Computed values

cubic VMo intermetallic (Fd-3m), (110)-oriented surface, 17.2 Å film by r2SCAN → work function Φ 4.71 eV
hexagonal GdCuGe (gadolinium copper germanide) (P63/mmc), (11-20)-oriented surface, 6.3 Å film by HSE06 → theoretical bandgap energy 0.00 eV
trigonal YCu3P2 (yttrium copper phosphide) (P-3m1), Zn-for-Cu substitution (ZnCu) (7-fold site), 16.7% Zn by LDA → density of states N(E) averaged over approximately E_F ± 0.4 eV 0.231 states/eV per atom
hexagonal TbPt2In intermetallic (P63/mmc), (10-10)-oriented surface, 3.9 Å film by PBEsol → density of states N(E) averaged over approximately E_F ± 0.2 eV 2.493 states/eV per atom, spin polarization ratio near the Fermi energy -80.08 %, largest atomic spin magnetic moment 5.734 μ_B
CaCo2Sn2 (I4/mmm), (101) surface, 3.9 Å film by PBEsol+SOC (remark: doubtful) → work function Φ 4.35 eV
rhombohedral LaPdAuIn intermetallic (R3m), (11-20)-oriented surface, 4.7 Å film by r2SCAN → theoretical bandgap energy 0.00 eV
orthorhombic Pd2Mn2PtNi2 intermetallic (Amm2) by MACE-MPA-0 (machine-learned potential) (remark: not the ground state) → bulk elastic modulus 153 GPa
CaMg3C6 (Pm) by PET-MAD-S 1.6 (machine-learned potential) → Voigt–Reuss–Hill shear modulus 37.31 GPa, Young's modulus (Voigt–Reuss–Hill average) 98.19 GPa, largest normal-mode wavenumber at the simulation cell's Brillouin-zone center 1763 cm-1, ΔE_mix vs. Pnnm Mg2C3 and Pnnm Ca2C3 16.93 meV atom⁻¹, Voigt-Reuss-Hill Poisson ratio ν_VRH 0.316, polycrystalline longitudinal sound velocity 7.849 km s⁻¹
Mg2AgInS4 (Cm) by HSEsol → theoretical lowest direct bandgap 1.646 eV
ZnS (P3m1) by HSE06 → theoretical largest E_g near the Fermi energy 3.428 eV, theoretical energy gap between occupied and unoccupied states 3.428 eV; vs experimental value: ZnS (β, F-43m): band gap 3.6 eV (0 K)
Y3Pt2Ag3 (P-62m) by PBEsol → density of states N(E) averaged over approximately E_F ± 0.4 eV 0.578 states/eV per atom
triclinic Sb2SnSe5 (P1) by r2SCAN+D3(BJ) → theoretical largest E_g near the Fermi energy 1.573 eV, theoretical energy gap between occupied and unoccupied states 1.573 eV
ZrIr (Cmcm), (001) surface, 6.5 Å film by r2SCAN → work function Φ 4.25 eV
trigonal Zr3Pt2AuAl3 intermetallic (P31m), neutral Au antisite on the Al site (AuAl), 54-atom cell by r2SCAN → density of states N(E) averaged over approximately E_F ± 0.4 eV 0.515 states/eV per atom
cubic Ti3Cu2O (titanium copper oxide) (P4132), neutral native O interstitial (O_i), 24-atom cell by vdW-DF3-opt1 → density of states N(E) averaged over approximately E_F ± 0.4 eV 0.849 states/eV per atom
TaNbRu (Fmm2) by r2SCAN → Voigt–Reuss–Hill shear modulus 66.88 GPa, Young's modulus (Voigt–Reuss–Hill average) 183.4 GPa, ΔE_mix vs. I4/mmm Ta2Ru and I4/mmm Nb2Ru -1.682 meV atom⁻¹, Voigt-Reuss-Hill Poisson ratio ν_VRH 0.371, polycrystalline longitudinal sound velocity 5.099 km s⁻¹, transverse wave speed c_T in a polycrystalline solid 2.307 km s⁻¹